{"formula": "baddeleyite (ZrO2)", "case": "(001) face, thickness t = 5.2 Å", "observed": "ZrO2 (phase not stated): electron affinity = 2.07 eV", "xc": "LDA", "CBM depth below vacuum [eV]": 3.77}
{"formula": "layered hexagonal AlN", "sg": "P63/mmc", "case": "(10-10) surface, 8.6 Å film", "observed": "AlN (phase not stated): electron affinity = 1.9 eV (clean surface, approximate)", "xc": "MS2", "CBM depth below vacuum [eV]": 2.68}
{"formula": "low quartz (SiO2)", "case": "(0001) face, thickness t = 9.2 Å", "observed": "SiO2 (phase not stated): electron affinity = 0.9 eV", "xc": "HSEsol", "CBM depth below vacuum [eV]": 4.36}
{"formula": "(11-20)-oriented 2H-CuInO2 surface", "sg": "P6_3/mmc", "case": "thickness t = 8.3 Å", "xc": "PBEsol", "CBM depth below vacuum [eV]": 4.27}
{"formula": "Pt3Se2S4", "case": "2D sheet", "xc": "PBE", "CBM depth below vacuum [eV]": 4.46}
{"formula": "(10-10)-oriented NaSrAs surface", "sg": "P-62m", "case": "thickness t = 20.2 Å", "xc": "PBEsol", "CBM depth below vacuum [eV]": 2.29}
{"formula": "(110)-oriented GaSb surface", "case": "thickness t = 8.6 Å", "observed": "electron affinity = 4.06 eV (single crystal, (110) face, photoelectric threshold minus gap)", "xc": "PBE+D3(BJ)", "CBM depth below vacuum [eV]": 3.93}
{"formula": "(100)-oriented Zn2CdS3 surface", "sg": "Cmc2_1", "case": "thickness t = 17.8 Å", "xc": "PBE", "CBM depth below vacuum [eV]": 4.21}
{"formula": "(100)-oriented In2AlSb3 surface", "sg": "I-4m2", "case": "thickness t = 6.9 Å", "xc": "PBE", "CBM depth below vacuum [eV]": 4.48}
{"formula": "CsCl-type RbI", "sg": "Pm-3m", "case": "(110) surface, 18.5 Å film", "observed": "RbI (Fm-3m): electron affinity = 1.2 eV", "xc": "r2SCAN+D4", "CBM depth below vacuum [eV]": 1.19}
{"formula": "Al5GaSe6", "case": "sheet", "xc": "PBEsol", "remark": "doubtful", "CBM depth below vacuum [eV]": 3.78}
{"formula": "(10-10)-oriented 2H-SiC surface", "sg": "P6_3mc", "case": "slab thickness 10.7 Å, H-passivated", "xc": "PBE+rVV10L", "CBM depth below vacuum [eV]": 2.25}
{"formula": "In2SeS", "case": "Sb substituting for S in a sheet, 25% Sb", "xc": "RPBE", "CBM depth below vacuum [eV]": 5.50}
{"formula": "Cu2SO4", "sg": "Fddd", "case": "2D sheet, thickness 1 layer", "xc": "vdW-DF2", "CBM depth below vacuum [eV]": 3.91}
{"formula": "(110)-oriented AlSb surface", "case": "thickness t = 10.9 Å", "observed": "electron affinity = 3.65 eV (single crystal, (110) face, photoelectric threshold minus gap)", "xc": "PBE+D3", "CBM depth below vacuum [eV]": 4.18}
{"formula": "TiSnS4", "case": "(110) film, about 8 Å thick (on the ordered crystal's own axes)", "xc": "PBEsol", "CBM depth below vacuum [eV]": 5.51}